First-principles data

Calculations on the reaction O-[C5H15N2Si]* + HfCl4 → O-HfCl3* + [C5H15N2Si]Cl at a full inhibitor layer of tris(dimethylamino)(methyl)silane (bound by SiMe(NMe2)3 + H* → SiC5H15N2* + C2H7N; 1.4 per nm²) on amorphous SiO2 with 4.1 OH per nm² (1.45 nm² cell, gas at 10 Pa) with transition-state theory on rev-vdW-DF2//r2SCAN+rVV10 (remark: not checked against measurements; an unconfirmed saddle; one patch of a glass that a learned potential made; other bonds change too; the slab has a lower form; with estimated vibrations) yield a log10(r_net / s⁻¹) per site at 150 °C, competing reactions neglected of -11.3, a log10(r_net / s⁻¹) per site at 250 °C, competing reactions neglected of -9.2 and a log10(r_net / s⁻¹) per site at 350 °C, competing reactions neglected of -7.8. Calculations on the reaction Hf(NEtMe)4 → Hf(NEtMe)3* + NEtMe* (Hf(NEtMe)4 = tetrakis(ethylmethylamido)hafnium) on clean Ru(0001) surface (1.01 nm² cell, gas at 10 Pa) with transition-state theory on optB88-vdW//r2SCAN+rVV10 (remark: r2SCAN+rVV10 missed its lab check on sticking probabilities; crowded by its periodic images; the product can fall back, so it assumes a further step that takes 1 s; with estimated vibrations) yield a log10(r_net / s⁻¹) per site at 150 °C, competing reactions neglected of -7.2, a log10(r_net / s⁻¹) per site at 250 °C, competing reactions neglected of -5.9, a log10(r_net / s⁻¹) per site at 350 °C, competing reactions neglected of -5.0 and a log10(r_net / s⁻¹) per site at 450 °C, competing reactions neglected of -4.3. With transition-state theory on ωB97M-V//r2SCAN+rVV10, we obtain for the reaction N-H* + Hf(NEtMe)4 → N-Hf(NEtMe)3* + HNEtMe (Hf(NEtMe)4 = tetrakis(ethylmethylamido)hafnium) on a-Si2N2O surface with 1.7 NH2 nm⁻², 3.4 OH nm⁻² and 3.4 NH nm⁻² (1.18 nm² cell, gas at 10 Pa) (remark: r2SCAN+rVV10 missed its lab check on sticking probabilities; crowded by its periodic images; its edge-sharing tetrahedra may be unusually reactive; one patch of a glass that a learned potential made; the slab has a lower form; with estimated vibrations) a log10(r_net / s⁻¹) per site at 150 °C, competing reactions neglected of 0.8, a log10(r_net / s⁻¹) per site at 250 °C, competing reactions neglected of -1.3, a log10(r_net / s⁻¹) per site at 350 °C, competing reactions neglected of -2.6 and a log10(r_net / s⁻¹) per site at 450 °C, competing reactions neglected of -3.6. With transition-state theory on rev-vdW-DF2//r2SCAN+rVV10, we obtain for the reaction triazole → C2H2N3* + H* (by C-H scission; triazole = 1,2,4-triazole) on bare W(110) (1.13 nm² cell, gas at 10 Pa) (remark: this method missed its lab check on sticking probabilities; a higher saddle may lie on the way; an upper limit; no saddle was found) a log10(r_net / s⁻¹) per site at 150 °C, competing reactions neglected of 4.5, a log10(r_net / s⁻¹) per site at 250 °C, competing reactions neglected of 4.4, a log10(r_net / s⁻¹) per site at 350 °C, competing reactions neglected of 4.4 and a log10(r_net / s⁻¹) per site at 450 °C, competing reactions neglected of 4.4. With transition-state theory on HSE06-D3(BJ)//r2SCAN+rVV10, we obtain for the reaction [C2H3O2]* + HfCp(OMe)3 → OMe* + [C2H3O2]Hf(C5H5)(OMe)2 (HfCp(OMe)3 = (cyclopentadienyl)trimethoxohafnium) at a full inhibitor layer of acetic acid (bound by AcOH + NH2* → C2H3O2* + NH3; 4.3 per nm²) on amorphous Si3N4 with 4.3 NH2 and 4.3 NH per nm² (1.16 nm² cell, gas at 10 Pa) (remark: not checked against measurements; a higher saddle may lie on the way; from a constrained structure, not a true saddle; its edge-sharing tetrahedra may be unusually reactive; one patch of a glass that a learned potential made; the by-product is still bonded; the slab has a lower form; with estimated vibrations) a log10(r_net / s⁻¹) per site at 150 °C, competing reactions neglected of -16.4, a log10(r_net / s⁻¹) per site at 250 °C, competing reactions neglected of -14.7 and a log10(r_net / s⁻¹) per site at 350 °C, competing reactions neglected of -13.4. With transition-state theory on rev-vdW-DF2//r2SCAN+rVV10, we obtain for the reaction HfCl4 → HfCl3* + Cl* at a full inhibitor layer of pyridine (bound by pyridine → C5H4N* + ½ H2; 4.5 per nm²), less one molecule per cell, on clean TiN(100) (1.78 nm² cell, gas at 10 Pa) (remark: not checked against measurements; an unconfirmed saddle; other bonds change too; the product can fall back, so it assumes a further step that takes 1 s; with estimated vibrations) a log10(r_net / s⁻¹) per site at 150 °C, competing reactions neglected of -7.6, a log10(r_net / s⁻¹) per site at 250 °C, competing reactions neglected of -8.6 and a log10(r_net / s⁻¹) per site at 350 °C, competing reactions neglected of -9.3. Calculations on the reaction O-H* + HfCl4 → O-HfCl3* + HCl at a full inhibitor layer of methanesulfonic acid (bound by MeSO3H + OH* → CH3SO3* + H2O; 4.2 per nm²), less one molecule per cell, on amorphous HfO2 film surface with an areal OH density of 6.7/nm² (1.19 nm² cell, gas at 10 Pa) with transition-state theory on ωB97M-V//r2SCAN+rVV10 (remark: not checked against measurements; one patch of a glass that a learned potential made; the reference layer relaxed to a lower form; with estimated vibrations) yield a log10(r_net / s⁻¹) per site at 150 °C, competing reactions neglected of 3.6, a log10(r_net / s⁻¹) per site at 250 °C, competing reactions neglected of 4.1 and a log10(r_net / s⁻¹) per site at 350 °C, competing reactions neglected of 3.8. With transition-state theory on r2SCAN+rVV10, we obtain for the reaction O-H* + Ru(tmm)(CO)3 → O-Ru(CO)3(tmm·H)* (Ru(tmm)(CO)3 = tricarbonyl(trimethylenemethane)ruthenium) at a full inhibitor layer of trimethoxy(propyl)silane (bound by Si(nPr)(OMe)3 + H* → SiC5H13O2* + CH4O; 1.6 per nm²), less one molecule per cell, on amorphous Ta2O5 with 4.7 OH per nm² (1.27 nm² cell, gas at 10 Pa) (remark: not checked against measurements; one patch of a glass that a learned potential made; the product can fall back, so it assumes a further step that takes 1 s; the slab has a lower form; with estimated vibrations) a log10(r_net / s⁻¹) per site at 150 °C, competing reactions neglected of -6.2, a log10(r_net / s⁻¹) per site at 250 °C, competing reactions neglected of -5.9 and a log10(r_net / s⁻¹) per site at 350 °C, competing reactions neglected of -7.2. With transition-state theory on optB88-vdW//r2SCAN+rVV10, we obtain for the reaction AlMe3 → C3H8Al* + H* (by C-H scission; AlMe3 = trimethylaluminium) at a full inhibitor layer of butanethiol (bound by BuSH → C4H9S* + ½ H2; 6.1 per nm²), less one molecule per cell, on bare Cu(111) (1.48 nm² cell, gas at 10 Pa) (remark: not checked against measurements; an unconfirmed saddle; assumes that the H is carried off; with estimated vibrations) a log10(r_net / s⁻¹) per site at 150 °C, competing reactions neglected of -8.4, a log10(r_net / s⁻¹) per site at 250 °C, competing reactions neglected of -6.8 and a log10(r_net / s⁻¹) per site at 350 °C, competing reactions neglected of -5.8. Calculations on the reaction [C6H6N]* + Ru(EtCp)2 → EtCp* + [C6H6N]Ru(EtCp) (Ru(EtCp)2 = bis(ethylcyclopentadienyl)ruthenium) at a full inhibitor layer of aniline (bound by aniline + OH* → C6H6N* + H2O; 4.2 per nm²), less one molecule per cell, on Cu2O(100) with 5.6 bridging OH/nm² (model of native copper oxide) (1.43 nm² cell, gas at 10 Pa) with transition-state theory on r2SCAN+rVV10 (remark: not checked against measurements; a surface atom is drawn up, over an unknown barrier; from a constrained structure, not a true saddle; the final products' energy is unknown; with estimated vibrations) yield a log10(r_net / s⁻¹) per site at 150 °C, competing reactions neglected of -49.7, a log10(r_net / s⁻¹) per site at 250 °C, competing reactions neglected of -40.6 and a log10(r_net / s⁻¹) per site at 350 °C, competing reactions neglected of -34.4. Calculations on the reaction butanal → butanal* (bound by its C and its O) on amorphous Al2O3 film surface with an areal OH density of 7.2/nm² (1.11 nm² cell, gas at 10 Pa) with transition-state theory on ωB97M-V//r2SCAN+rVV10 (remark: r2SCAN+rVV10 missed its lab check on sticking probabilities; includes a surface proton's move; one patch of a glass that a learned potential made; the product can fall back, so it assumes a further step that takes 1 s; the product is barely a minimum; the slab has a lower form; with estimated vibrations) yield a log10(r_net / s⁻¹) per site at 150 °C, competing reactions neglected of -9.2, a log10(r_net / s⁻¹) per site at 250 °C, competing reactions neglected of -10.2, a log10(r_net / s⁻¹) per site at 350 °C, competing reactions neglected of -11.0 and a log10(r_net / s⁻¹) per site at 450 °C, competing reactions neglected of -11.5. With transition-state theory on ωB97M-V//r2SCAN+rVV10, we obtain for the reaction O-H* + MoOF4 → O-MoOF3* + HF on hydroxylated monoclinic ZrO2(-111), with 4.5 bridging OH per nm² (1.33 nm² cell, gas at 10 Pa) (remark: r2SCAN+rVV10 missed its lab check on sticking probabilities; a lower path may exist; includes a rearrangement of the surface; other bonds change too) a log10(r_net / s⁻¹) per site at 150 °C, competing reactions neglected of 2.8, a log10(r_net / s⁻¹) per site at 250 °C, competing reactions neglected of 4.1, a log10(r_net / s⁻¹) per site at 350 °C, competing reactions neglected of 4.2 and a log10(r_net / s⁻¹) per site at 450 °C, competing reactions neglected of 4.2. With transition-state theory on rev-vdW-DF2//r2SCAN+rVV10, we obtain for the reaction MoCl5 → MoCl4* + Cl* at a full inhibitor layer of 3-hexyne (bound by hexyne + H* → C6H11*; 2.7 per nm²) on amorphous TiO2 with 4.1 OH per nm² (1.46 nm² cell, gas at 10 Pa) (remark: not checked against measurements; from a constrained structure, not a true saddle; one patch of a glass that a learned potential made; the product can fall back, so it assumes a further step that takes 1 s; with estimated vibrations) a log10(r_net / s⁻¹) per site at 250 °C, competing reactions neglected of -9.8, a log10(r_net / s⁻¹) per site at 400 °C, competing reactions neglected of -10.7 and a log10(r_net / s⁻¹) per site at 550 °C, competing reactions neglected of -11.3. With transition-state theory on r2SCAN+rVV10, we obtain for the reaction N-H* + MoO2(acac)2 → N-MoO(OH)(acac)2* (MoO2(acac)2 = bis(acetylacetonato)dioxomolybdenum) on AlN(0001) surface terminated by NH2 on three quarters of the top Al and by NH3 on the remaining quarter (1.00 nm² cell, gas at 10 Pa) (remark: this method missed its lab check on sticking probabilities; a higher saddle may lie on the way; crowded by its periodic images; other bonds change too; the polar slab has an unscreened field; the product can fall back, so it assumes a further step that takes 1 s; with estimated vibrations) a log10(r_net / s⁻¹) per site at 150 °C, competing reactions neglected of -10.1, a log10(r_net / s⁻¹) per site at 250 °C, competing reactions neglected of -11.5, a log10(r_net / s⁻¹) per site at 350 °C, competing reactions neglected of -12.4 and a log10(r_net / s⁻¹) per site at 450 °C, competing reactions neglected of -13.0. With transition-state theory on optB88-vdW//r2SCAN+rVV10, we obtain for the reaction PH3 → PH2* + H* (opening one of the surface's Si-Si bonds) on Si(110), with one H on each top Si atom (1.25 nm² cell, gas at 10 Pa) (remark: r2SCAN+rVV10 missed its lab check on sticking probabilities; the product can fall back, so it assumes a further step that takes 1 s) a log10(r_net / s⁻¹) per site at 150 °C, competing reactions neglected of -18.4, a log10(r_net / s⁻¹) per site at 250 °C, competing reactions neglected of -14.5, a log10(r_net / s⁻¹) per site at 350 °C, competing reactions neglected of -12.8 and a log10(r_net / s⁻¹) per site at 450 °C, competing reactions neglected of -12.5. Calculations on the reaction Mo(CO)6 → Mo(CO)5* + CO* at a full inhibitor layer of benzotriazole (bound by benzotriazole → C6H5N3*; 2.0 per nm²) on clean Mo(110) surface (1.54 nm² cell, gas at 10 Pa) with transition-state theory on r2SCAN+rVV10 (remark: not checked against measurements; a higher saddle may lie on the way; from a constrained structure, not a true saddle; the inhibitors move aside, over an unknown barrier; the product can fall back, so it assumes a further step that takes 1 s; with estimated vibrations) yield a log10(r_net / s⁻¹) per site at 150 °C, competing reactions neglected of 4.2, a log10(r_net / s⁻¹) per site at 250 °C, competing reactions neglected of 4.1 and a log10(r_net / s⁻¹) per site at 350 °C, competing reactions neglected of 1.8.